We ran harmonic transition-state theory on optB88-vdW//rev-vdW-DF2 on Mo(PF₂)(PF₃)* → Mo(PF₃)* + PF₂* on Mo(110) (remark: the same calculation in rev-vdW-DF2 missed its lab check on barriers) and found that its log10 of the forward rate constant in s⁻¹ (200 °C) is 10.5, its log10 of the forward rate constant in s⁻¹ (300 °C) is 10.9, its log10 of the forward rate constant in s⁻¹ (400 °C) is 11.2 and its log10 of the backward rate constant in s⁻¹ (300 °C, per site at unit coverages) is 11.2.
When a short-circuited Ni(110)/wurtzite AlN(0001)/Ni(110) capacitor (8 cation layers thick, fcc Ni strained to match the film, abrupt interfaces, single domain) is calculated with PBEsol with a finer k-mesh on r2SCAN+rVV10 geometries (remark: the same calculation in HSE06 missed its lab check), the electron barrier (interface that the polarization points away from) is 2.86 eV, the electron barrier (interface that the polarization points toward) is 2.33 eV, the hole barrier (interface that the polarization points away from) is 1.34 eV and the hole barrier (interface that the polarization points toward) is 1.87 eV.
We ran transition-state theory on r2SCAN+rVV10 on the reaction N-H* + HfCp(NMe2)3 → N-Hf(C5H5)(NMe2)2* + HNMe2 (HfCp(NMe2)3 = (cyclopentadienyl)tris(dimethylamido)hafnium) at a full inhibitor layer of acetylacetone (enol) (bound by Hacac + NH2* → C5H7O2* + NH3; 3.4 per nm²) on amorphous Si3N4 with 4.3 NH2 and 4.3 NH per nm² (1.16 nm² cell, gas at 10 Pa) (remark: not checked against measurements; from a constrained structure, not a true saddle; its edge-sharing tetrahedra may be unusually reactive; one patch of a glass that a learned potential made; the slab has a lower form; with estimated vibrations) and found that its log10 of the prefactor of the reaction from the adsorbed state in s⁻¹ (250 °C) is 13.1 and its log10 of the rate constant of the reaction from the adsorbed state in s⁻¹ (250 °C) is -62.5.
We ran ωB97M-V//ωB97X-D3(BJ) on gaseous Ru(CH3CH)Cp(CO)2 and found that its ground-state spin multiplicity is 2.
We ran PBE0-D3(BJ) on gaseous [InCl2(OtBu)]2 and found that its dipole moment is 0.06 D, its HOMO energy is -8.79 eV, its calculated HOMO-LUMO gap is 6.64 eV, its zero-point energy is 675.0 kJ/mol, its standard entropy at 298 K is 687 J/(mol K) and its harmonic wavenumber of the strongest infrared band is 941 cm-1.
We ran rev-vdW-DF2 on TaF₂(ads) on TaSi₂(101̄2) with Si termination and found that its shortest bond from adsorbate Ta to surface Si is 2.60 Å, its shortest bond from adsorbate Ta to surface Ta is 3.27 Å and its Ta-F bond length within the adsorbate is 1.90 Å.
We ran r2SCAN ΔSCF on r2SCAN+rVV10 geometries on a C atom (bonded to H, 2 C and Co; one of 5 alike) of intact adsorbed CoCp(CO)2 on bare C54-phase TiSi₂(001) (adsorbed at an areal density of 0.64/nm²) (remark: its lab check passed, but had no case like this; the thin slab distorts; the surface is metastable, as it has a lower form; at best metastable, as a reacted form is lower; a bond of the surface opens) and found that its core-level C 1s binding energy (from the Fermi level, calibrated to one measured line) is 284.88 eV.
We ran PBE0-D3(BJ)//ωB97X-D3(BJ) on the gas-phase ion-pair formation e⁻ + SiMe2(OMe)2 → SiMe2(OMe)⁺ + OCH3⁻ + e⁻ (remark: not checked against measurements) and found that its thermochemical threshold energy at 0 K is 9.53 eV.
When gaseous Ti(SiH3)4⁺ (doublet, rearranged, cation of: tetrakis(silyl)titanium) is calculated with ωB97X-D3(BJ), the shortest Ti-Si distance is 2.487 Å.
When S on As's site in zinc-blende GaAs in F-43m (charge +1, atom: Ga with 3 As at 2.44 Å and 1 S at 2.49 Å, 2.5 Å from the defect) is calculated with HSE06 ΔSCF on r2SCAN geometries (remark: such values missed their lab check, which had only other elements; one k-point can split like atoms by about 0.3 eV), the core-level Ga 2p binding-energy shift (relative to the perfect crystal) is 0.65 eV.
We ran optB88-vdW//rev-vdW-DF2 on V₈O in P4₂/mnm, tetragonal (remark: not checked against measurements; open d shells are described poorly without a U) and found that its harmonic free energy of formation at 200 °C (from solid V and O2 gas at 1 bar) is -0.452 eV/atom, its harmonic free energy of formation at 300 °C (from solid V and O2 gas at 1 bar) is -0.435 eV/atom and its harmonic free energy of formation at 400 °C (from solid V and O2 gas at 1 bar) is -0.418 eV/atom.
We ran LAK ΔSCF on r2SCAN geometries on an In atom (with a share of the trapped electrons; neighbours O at 2.12, 2.23, 2.25 and 2.41 Å; nearest metal Zn at 2.58 Å; 1.67 Å from the defect) at an O vacancy (charge 0; the missing O was bonded to 1 In, 1 Ga and 1 Zn; nearest metals In at 1.7 Å, Zn at 2.0 Å, Ga at 2.1 Å, Zn at 2.8 Å and Ga at 3.1 Å) in InGaZnO₄ (amorphous, quench rate = 3 K/ps) (remark: not checked against measurements; a learned potential made the glass; it may ionize in a larger cell) and found that its core-level In 3d binding-energy shift (relative to its element's mean in the defect-free film) is -0.69 eV.